[DFT-r2SCAN] Mg segregated at the Σ5 (210)[001] symmetric tilt grain boundary in bcc Mo, 0.89 nm² per solute atom (remark: only its sign was checked against measurements): Rice-Wang strengthening energy per solute atom (positive = strengthening, negative = embrittling), solute left at its as-cleaved site = -0.69 eV, ΔW_sep (solute at its as-cleaved surface site) = -0.12 J/m²